MACE-MPA-0 (machine-learned potential) gives Sc4RuCo2Zn in #166 a softest optical mode frequency at q = 0 (negative if unstable) of 88.12 cm^-1.
PET-MAD-S 1.6+D3(BJ) (machine-learned potential) predicts that α-tetrathiafulvalene (C6H4S4) in P21/c has a softest optical mode frequency at q = 0 (negative if unstable) of 33.62 cm^-1.
HSE06+D3 gives CS2 in #136 (at 1 GPa) a softest optical mode frequency at q = 0 (negative if unstable) of 53.38 cm^-1.
EAM (force field) predicts that Pd6AuPt in #123 has a softest optical mode frequency at q = 0 (negative if unstable) of 77.44 cm^-1.